Computed values

At the DFT-PBEsol level, Ti3NiO(130) [Cmcm] (NM calculation) shows a surface energy of 1.92 J/m².

At the r2SCAN+U level, NiGeO2(11-1) [P21] shows a surface energy of 0.70 J/m².

According to r2SCAN+rVV10, CdAlBiTe(01-18) [R3m] has a surface energy of 0.48 J/m².

At the DFT (r2SCAN) level, NaAgF4(001) [I4/mcm] shows a surface energy of 0.49 J/m².

According to r2SCAN+rVV10, the (10-10) surface of CsMgCl3 [P63/mmc] has a surface energy of 0.21 J/m².

According to DFT (r2SCAN), Ni2AlO4(100) [Fd-3m] has a surface energy of 1.20 J/m².

At the DFT (r2SCAN) level, Hf2Co7(100) [Fmmm] shows a surface energy of 2.36 J/m².

According to DFT (r2SCAN), FeB-type MnB(110) has a surface energy of 2.82 J/m².

At the DFT (r2SCAN) level, Li4Fe3GaO8(10-14) [R-3m] shows a surface energy of 1.65 J/m².

At the DFT (r2SCAN) level, YTa3C4(010) [Cmmm] shows a surface energy of 1.51 J/m².

At the r2SCAN+rVV10 level, the (100) surface of Cd4Te3Se [Pmn21] shows a surface energy of 0.35 J/m².

At the DFT (r2SCAN) level, Ti2Cr3Pt3(111) [Pmmm] shows a surface energy of 2.17 J/m².

According to r2SCAN+rVV10, the (10-11) surface of Ca3(AsO4)2 [R-3m] has a surface energy of 0.91 J/m².

According to r2SCAN+rVV10, Cu6I5Br(0001) [P3m1] has a surface energy of 0.14 J/m².

At the r2SCAN+rVV10 level, ordered Sn0.25Ge0.75Te(10-14) [R3m] shows a surface energy of 0.35 J/m².

According to DFT (r2SCAN), alpha-Ga2O3(01-15) [R-3c] has a surface energy of 1.56 J/m².

According to DFT (r2SCAN), the (11-20) surface of LuFe6Sn6 [P6/mmm] has a surface energy of 1.08 J/m².

At the DFT (r2SCAN) level, YCuSeS(10-12) [P3m1] shows a surface energy of 0.49 J/m².

At the DFT (r2SCAN) level, Mn5SiB2(001) [I4/mcm] shows a surface energy of 2.12 J/m².

According to DFT (r2SCAN), Cu2ZnCl4(001) [I-42m] has a surface energy of 0.19 J/m².

According to DFT (r2SCAN), the (110) surface of Au7CdAl2 [I4/mmm] has a surface energy of 0.88 J/m².

According to DFT (r2SCAN), Ag2ZnGeTe4(123) [I-4] (remark: may be polar) has a surface energy of 0.37 J/m².

At the r2SCAN+rVV10 level, CaSO4·2H2O gypsum(021) shows a surface energy of 0.40 J/m². In experiments on CaSO4(H2O)2 (selenite, C2/c), the surface energy is 0.358 J/m² (in air, lamellar cleavage plane).

According to DFT (r2SCAN), Ta4BeB3(213) [Amm2] has a surface energy of 3.71 J/m².